First-principles data

Compound; Symmetry; System; Theory; Result
Cs₂Se₅; C2/m; -; DFT (PBEsol); lowest optical phonon at the zone centre (negative if imaginary) 24.19 cm⁻¹
SnZnSe2; I-42d; -; DFT (PBEsol); mean electron mass 0.29 m_e
ScPS₂Se₂; P1; -; hybrid DFT (HSE06); volume 25.5 Å³/atom
KYHfTiO₆; F4̄3m; at 8 GPa; DFT (r2SCAN); calculated smallest direct gap 2.839 eV
BaSiP₂O₈; C2/m; -1.6% equibiaxial strain in (001); HSE06+BSE; refractive index at 589 nm with excitons 1.724
Co₄CuIn; F4̄3m; moments aligned in the same direction; DFT (r2SCAN); volume 12.9 Å³/atom
Ag₆Au₂In; Immm; -; DFT (PBEsol); volume 17.2 Å³/atom
Ni₃CuAl₆; P3m1; +1.5% shear, axes [11̄00] and [0001]; EAM (force field); "energy relative to the unstrained cell 0.208 meV/atom; shear stress 0.280 GPa"